DFT results

* EuIrSn2 (Cmcm): r²SCAN europium 5d occupation number per atom 1.8, band center ε_5d − E$_F$ of occupied Eu states -3.25 eV, europium 4f occupation number per atom 6.8, band center ε_4f − E$_F$ of occupied Eu states -0.33 eV, iridium 5d occupation number per atom 8.2, band center ε_5d − E$_F$ of occupied Ir states -2.65 eV
* Fr$_2$NaVF$_6$ (francium sodium vanadium fluoride) (C2/m): r2SCAN+U vanadium 3d occupation number per atom 2.9, normalized first moment of the occupied V 3d projected density of states about the VBM -2.34 eV, fluorine 2p occupation number per atom 5.7, normalized first moment of the occupied F 2p projected density of states about the VBM -4.41 eV
* intermetallic In$_8$Ga$_2$Sn (C2/m): r²SCAN gallium 4p occupation number per atom 1.9, band center ε_4p − E$_F$ of occupied Ga states -3.60 eV, tin 5s occupation number per atom 1.6, band center ε_5s − E$_F$ of occupied Sn states -6.43 eV, tin 5p occupation number per atom 2.2, band center ε_5p − E$_F$ of occupied Sn states -2.80 eV
* SnTa3S8 (P63mc): r²SCAN tin 5s occupation number per atom 1.7, band center ε_5s − E$_F$ of occupied Sn states -6.03 eV, tin 5p occupation number per atom 1.7, tantalum 5d occupation number per atom 3.6, sulfur 3p occupation number per atom 4.5, band center ε_3p − E$_F$ of occupied S states -3.58 eV
* intermetallic YNb$_2$Ga$_4$ (I4/mmm): r²SCAN gallium 4p occupation number per atom 2.2, band center ε_4p − E$_F$ of occupied Ga states -2.98 eV
* HfFe$_4$Sb (hafnium iron antimonide) (F-43m): r²SCAN antimony 5p occupation number per atom 3.7, band center ε_5p − E$_F$ of occupied Sb states -4.66 eV
* In2Cr2TiS6 (C2/m): r²SCAN indium 5s occupation number per atom 1.7, normalized first moment of the occupied In 5s projected density of states about the VBM -3.80 eV, indium 5p occupation number per atom 1.0, chromium 3d occupation number per atom 4.7, normalized first moment of the occupied Cr 3d projected density of states about the VBM -2.86 eV, titanium 3d occupation number per atom 2.6
* SrPtZn$_2$Ge (strontium platinum zinc germanide) (Imm2): r²SCAN germanium 4p occupation number per atom 3.7, band center ε_4p − E$_F$ of occupied Ge states -2.99 eV
* intermetallic Sr$_2$YPt$_4$Sn$_3$ (P-4m2): r²SCAN tin 5p occupation number per atom 3.0, band center ε_5p − E$_F$ of occupied Sn states -3.17 eV
* CsRbSnCl$_4$ (cesium rubidium tin chloride) (I4mm): r2SCAN+rVV10 tin 5p occupation number per atom 1.4, chlorine 3p occupation number per atom 5.6, normalized first moment of the occupied Cl 3p projected density of states about the VBM -3.68 eV
* melilite-type Ba$_2$FeGe$_2$O$_7$: r2SCAN+U barium 5p occupation number per atom 5.9, normalized first moment of the occupied Ba 5p projected density of states about the VBM -12.30 eV, iron 3d occupation number per atom 6.2, normalized first moment of the occupied Fe 3d projected density of states about the VBM -3.40 eV, germanium 4s occupation number per atom 0.5, normalized first moment of the occupied Ge 4s projected density of states about the VBM -8.60 eV
* intermetallic Sc$_2$Cu$_7$ (R-3m): r²SCAN scandium 3d occupation number per atom 1.9, band center ε_3d − E$_F$ of occupied Sc states -2.21 eV, copper 3d occupation number per atom 9.7, band center ε_3d − E$_F$ of occupied Cu states -3.30 eV
* intermetallic Ru$_5$Pt (Amm2): r²SCAN ruthenium 4d occupation number per atom 7.1, band center ε_4d − E$_F$ of occupied Ru states -3.32 eV, platinum 5d occupation number per atom 8.8, band center ε_5d − E$_F$ of occupied Pt states -4.55 eV
* intermetallic Ba$_2$RuPdGa$_6$ (R-3m): r²SCAN gallium 4s occupation number per atom 1.2, band center ε_4s − E$_F$ of occupied Ga states -6.44 eV, gallium 4p occupation number per atom 2.2, band center ε_4p − E$_F$ of occupied Ga states -3.04 eV
* LaCo3P2 (Pmmn): r²SCAN phosphorus 3p occupation number per atom 3.7, band center ε_3p − E$_F$ of occupied P states -4.71 eV
* BiSn$_4$Se$_5$ (bismuth tin selenide) (I4): r2SCAN+rVV10 tin 5p occupation number per atom 1.8, selenium 4p occupation number per atom 4.5, band center ε_4p − E$_F$ of occupied Se states -4.02 eV
* intermetallic Sc$_5$In$_4$ (P6$_3$/mcm): r²SCAN scandium 3d occupation number per atom 1.8, band center ε_3d − E$_F$ of occupied Sc states -1.37 eV, indium 5s occupation number per atom 1.2, band center ε_5s − E$_F$ of occupied In states -5.72 eV, indium 5p occupation number per atom 2.5, band center ε_5p − E$_F$ of occupied In states -2.14 eV
* intermetallic LaRuIn$_4$ (Pmma): r²SCAN lanthanum 5d occupation number per atom 2.1, band center ε_5d − E$_F$ of occupied La states -2.09 eV, lanthanum 4f occupation number per atom 0.2, band center ε_4f − E$_F$ of occupied La states -1.07 eV, ruthenium 4d occupation number per atom 7.5, band center ε_4d − E$_F$ of occupied Ru states -1.77 eV
* MgFe$_4$(PO$_4$)$_4$ (P-1): r2SCAN+U iron 3d occupation number per atom 5.9, normalized first moment of the occupied Fe 3d projected density of states about the VBM -5.08 eV, phosphorus 3p occupation number per atom 1.0, normalized first moment of the occupied P 3p projected density of states about the VBM -6.66 eV, oxygen 2p occupation number per atom 5.1, normalized first moment of the occupied O 2p projected density of states about the VBM -4.48 eV
* ScRh$_2$Sb (scandium rhodium antimonide) (Fm-3m): r²SCAN scandium 3d occupation number per atom 1.8, band center ε_3d − E$_F$ of occupied Sc states -3.03 eV, rhodium 4d occupation number per atom 8.5, band center ε_4d − E$_F$ of occupied Rh states -2.84 eV, antimony 5s occupation number per atom 1.5, band center ε_5s − E$_F$ of occupied Sb states -11.14 eV
* intermetallic Ba$_8$Pt$_3$Ag$_2$ (C2/m): r²SCAN barium 5p occupation number per atom 6.0, band center ε_5p − E$_F$ of occupied Ba states -14.30 eV, platinum 5d occupation number per atom 9.5, band center ε_5d − E$_F$ of occupied Pt states -2.99 eV, silver 4d occupation number per atom 9.9, band center ε_4d − E$_F$ of occupied Ag states -5.03 eV
* Tl$_2$AgSbBr$_6$ (P2$_1$/c): r2SCAN+rVV10 thallium 6s occupation number per atom 2.0, normalized first moment of the occupied Tl 6s projected density of states about the VBM -4.16 eV, thallium 6p occupation number per atom 0.8, silver 4d occupation number per atom 9.9, normalized first moment of the occupied Ag 4d projected density of states about the VBM -2.86 eV, antimony 5s occupation number per atom 2.0
* La$_2$NiRuB$_2$N$_2$ (P-4m2): r²SCAN lanthanum 5d occupation number per atom 1.6, band center ε_5d − E$_F$ of occupied La states -3.33 eV, lanthanum 4f occupation number per atom 0.2, band center ε_4f − E$_F$ of occupied La states -2.56 eV, nickel 3d occupation number per atom 8.8, band center ε_3d − E$_F$ of occupied Ni states -2.05 eV
* intermetallic Y$_4$Ni$_3$Au (Pmm2): r²SCAN yttrium 4d occupation number per atom 2.1, band center ε_4d − E$_F$ of occupied Y states -1.93 eV, nickel 3d occupation number per atom 8.9, band center ε_3d − E$_F$ of occupied Ni states -1.69 eV, gold 5d occupation number per atom 9.5, band center ε_5d − E$_F$ of occupied Au states -5.51 eV
* C$_4$H$_8$Br$_4$Si (P-42$_1$c): r2SCAN+rVV10 silicon 3p occupation number per atom 1.9, carbon 2p occupation number per atom 3.4, normalized first moment of the occupied C 2p projected density of states about the VBM -4.03 eV, hydrogen 1s occupation number per atom 0.7, normalized first moment of the occupied H 1s projected density of states about the VBM -5.90 eV, bromine 4p occupation number per atom 5.1
* intermetallic Sr$_2$Pt$_4$Ga$_3$Bi (P-4m2): r²SCAN platinum 5d occupation number per atom 9.1, band center ε_5d − E$_F$ of occupied Pt states -3.34 eV, gallium 4s occupation number per atom 1.4, band center ε_4s − E$_F$ of occupied Ga states -6.63 eV, gallium 4p occupation number per atom 2.3, band center ε_4p − E$_F$ of occupied Ga states -3.31 eV
* Sr$_2$Au$_3$Al$_4$Ge (strontium gold aluminum germanide) (P-4m2): r²SCAN germanium 4p occupation number per atom 3.1, band center ε_4p − E$_F$ of occupied Ge states -3.39 eV
* La3Ni2Pd2Si4 (Immm): r²SCAN palladium 4d occupation number per atom 9.2, band center ε_4d − E$_F$ of occupied Pd states -3.77 eV, silicon 3p occupation number per atom 3.0, band center ε_3p − E$_F$ of occupied Si states -2.76 eV
* Y$_6$InGe$_2$Te$_3$ (C2/m): r2SCAN+rVV10 germanium 4s occupation number per atom 1.4, band center ε_4s − E$_F$ of occupied Ge states -7.88 eV, germanium 4p occupation number per atom 3.3, band center ε_4p − E$_F$ of occupied Ge states -1.46 eV, tellurium 5s occupation number per atom 1.6, band center ε_5s − E$_F$ of occupied Te states -11.90 eV
* Pr$_2$Co$_2$SiC (Immm): r²SCAN carbon 2p occupation number per atom 3.2, band center ε_2p − E$_F$ of occupied C states -3.68 eV
* Ti6NbSb (Amm2): r²SCAN antimony 5p occupation number per atom 3.8, band center ε_5p − E$_F$ of occupied Sb states -4.05 eV
* Na$_4$Sc$_3$AlS$_8$ (sodium scandium aluminum sulfide) (R-3m): r²SCAN scandium 3d occupation number per atom 1.6, aluminum 3p occupation number per atom 1.7, sulfur 3p occupation number per atom 5.0, normalized first moment of the occupied S 3p projected density of states about the VBM -2.01 eV